Calculated properties

HSE06 predicts that a lead-for-gallium substitution in MAX-phase Ta2GaC (sublattice concentration 1/8) has an electronic density of states near the Fermi level (within about 0.4 eV) of 0.305 states/eV per atom.

r2SCAN predicts that wurtzite mercury selenide in P63mc (remark: doubtful: two programs disagree under PBEsol) has a unit-cell edge length a of 4.378 Å and a c-axis lattice parameter of 7.163 Å.

EV93 predicts that Ga3Al2N3P2(11-20) in R3m (slab thickness = 6.8 Å) has an ionisation energy of 4.8 eV.

r2SCAN gives MnAu2Sn6(001) in Immm (slab thickness = 14.3 Å) a net magnetization of 0.3 μB per atom.

HSE06 gives Ca substituting for Na in NaAg2BiBr6 in R3 (1 in 4) (remark: doubtful: the cell's symmetry or starting geometry may have kept it from a lower structure) a computed E_gap (HOMO-LUMO) of 0.000 eV.

r²SCAN+SOC gives a neutral N interstitial in ZrAsS in C2/m (30-atom cell) an electronic density of states near the Fermi level (within about 0.4 eV) of 0.121 states/eV per atom.

r2SCAN predicts that WPt2Cu in P4/mmm has an electronic density of states near the Fermi level (within about 0.4 eV) of 0.478 states/eV per atom.

PET-OMat-S (machine-learned potential) gives Hf3Ni2Zn9 in Immm a volume per atom of 15 Å^3/atom.

PET-OMAD-S (machine-learned potential) predicts that RuRh3 in I4/mmm has a VRH shear modulus G of 187.2 GPa, an aggregate Young's modulus Y (VRH) of 461.6 GPa, an elastic modulus C11 of 498.8 GPa, an elastic modulus C12 of 181.6 GPa, an elastic modulus C13 of 185.4 GPa and an elastic modulus C33 of 489.5 GPa.

r2SCAN gives AgSn2Bi(001) in P21/m (slab thickness = 11.1 Å) an electron work function of 4.1 eV.

PET-OMat-S+D3(BJ) (machine-learned potential) predicts that a neutral vacancy on the bromine sublattice (site 2 of 3) in Li3LuBr6 in C2 (30-atom cell, μi = μi(pure element)) has an energy of formation of 4.2 eV.

r2SCAN gives a neutral vacancy on the francium sublattice in Fr2LiInCl6 in Fm-3m (30-atom cell, μi = μi(pure element)) an energy of formation of 6.2 eV.

PBEsol gives a film with its surfaces parallel to the (101) planes of Y3Rh2Sn (thickness: approx. 10 Å, indexing: ordered cell, substitution: Co for outermost Rh) an average nearest-neighbour interatomic distance of 2.787 Å, an out-of-plane distance between the outermost atoms of 8.007 Å and a nearest-neighbor distance between a substituted site and the rest of the film of 2.582 Å.

TASK predicts that a neutral vacancy on the iodine sublattice (next to 1 Ga, 3 In and 2 Na) in NaIn2GaI4 in P2/m (cell size N_atoms = 32) (remark: doubtful) has a computed largest energy gap near the Fermi level of 1.394 eV.

PBEsol gives a phosphorus-for-selenium substitution (site 1 of 3) in ordered RbSbS0.5Se1.5 in P1 (sublattice concentration 1/12) a total magnetization of the cell of 1 μ_B and a maximum local spin moment of 0.248 μ_B.

PBEsol gives K2CdSnS4(100) in C2 (slab thickness = 7.1 Å) an ionisation energy of 5.7 eV.

HLE16 gives RaSr2F6 in I4/mmm (remark: doubtful) a directionally averaged hole effective mass (harmonic mean) of 4.384 m₀.

PBEsol predicts that a chlorine-for-boron substitution in PdNi2B in Cmcm (sublattice concentration 1/6) has an electronic density of states near the Fermi level (within about 0.4 eV) of 0.824 states/eV per atom.

r²SCAN+rVV10 predicts that an iron-for-cobalt substitution in Hf3Co2Zn3 in P31m (sublattice concentration 1/6) has a substitution energy E_sub of 0.8 eV.

r2SCAN gives a cobalt-for-vanadium substitution in Rb2LiVF6 in Fm-3m (sublattice concentration 1/4) a total magnetization of the cell of 8.627 μ_B and a maximum local spin moment of 2.918 μ_B.

r2SCAN predicts that Fe6Co5Ni in P-3m1 (remark: without LO-TO splitting) has a highest Γ-point phonon frequency of 281 cm-1.

LDA predicts that Zr6C5 in C2/m has an electronic density of states near the Fermi level (within about 0.4 eV) of 0.297 states/eV per atom.

optPBE-vdW predicts that a zinc-for-aluminum substitution (site 2 of 2) in defect chalcopyrite HgAl2S4 (sublattice concentration 1/16) has a total magnetization of the cell of 0.999 μ_B and a maximum local spin moment of 0.084 μ_B.

MS1 gives an antimony-for-silicon substitution in SrCu2SiS4 in I-42m (sublattice concentration 1/4) (remark: doubtful: it includes the strain energy of another functional's geometry) a substitution energy E_sub of 3.1 eV.

PET-MAD-S 1.6 (machine-learned potential) gives a neutral vacancy on the silver sublattice (8-fold site) in Ca2Ag3Ga4Al in P-4m2 (30-atom cell, μi = μi(pure element)) an energy of formation of 1.2 eV.

HSE06 predicts that ordered LaRh2Ga1.5Al0.5 in C222 has an electronic density of states near the Fermi level (within about 0.4 eV) of 0.424 states/eV per atom.

r2SCAN gives the neutral boron interstitial in Ba2La4Sb3O2 in I4/mmm (33-atom cell, μi = μi(pure element)) an energy of formation of 1.7 eV.

PBEsol predicts that a platinum-for-tin substitution in SnSb2Te4 in R-3m (sublattice concentration 1/4) (remark: doubtful: it includes the strain energy of another functional's geometry) has a substitution energy E_sub of 1.0 eV.

r²SCAN+rVV10 gives a neutral silicon-on-iron antisite defect (14-fold site) in Fe12B5Si in Immm (36-atom cell, μi = μi(pure element)) (remark: doubtful: it includes the strain energy of another functional's geometry) an energy of formation of 1.0 eV.

r2SCAN gives ScNiSi3(100) in Cmmm (slab thickness = 3.8 Å) an average nearest-neighbour interatomic distance of 2.378 Å, a slab thickness between the outermost nuclei of 2.505 Å and a shortest interatomic contact of 2.251 Å.

LDA predicts that Ti2VSi2Ge in Cmmm has an electronic density of states near the Fermi level (within about 0.4 eV) of 0.691 states/eV per atom.

PBEsol predicts that In2Ga3Al2N7 in Cm has a ΔEf of -0.6 eV per atom.